Hf (space group Fm-3m) by LDA -> N(E) within ~0.2 eV of E_F 1.441 states/eV per atom, Fermi velocity averaged over the Fermi surface 4.831 10⁵ m/s, orientationally averaged unscreened plasma frequency 6.695 eV, ρ_0λ averaged over transport directions 5.760 10⁻¹⁶ Ω m²
tetragonal ordered CdSe₀.₂Te₀.₈ (space group I4/mmm), pressurized to 3 GPa by r²SCAN -> N(E) within ~0.2 eV of E_F 0.344 states/eV per atom
cubic Si₇C (space group P4̄3m) by SCAN -> N(E) within ~0.2 eV of E_F 0.035 states/eV per atom
orthorhombic MoNb (space group Cmmm) by SCAN -> N(E) within ~0.2 eV of E_F 0.599 states/eV per atom, Fermi velocity averaged over the Fermi surface 7.804 10⁵ m/s
monoclinic Al₄Ni₃Pt (space group Pm) by r²SCAN -> N(E) within ~0.2 eV of E_F 0.328 states/eV per atom
face-centered cubic Rh by r²SCAN -> N(E) within ~0.2 eV of E_F 1.263 states/eV per atom, Fermi velocity averaged over the Fermi surface 6.302 10⁵ m/s
NiSb (space group F-43m) by PW91 -> N(E) within ~0.2 eV of E_F 0.851 states/eV per atom, Fermi velocity averaged over the Fermi surface 6.650 10⁵ m/s, total energy with respect to the P63/mmc structure 427.4 meV/atom
RuIrPtNi (space group Pmmm) by GGA-PBEsol -> N(E) within ~0.2 eV of E_F 1.621 states/eV per atom, Fermi velocity averaged over the Fermi surface 2.936 10⁵ m/s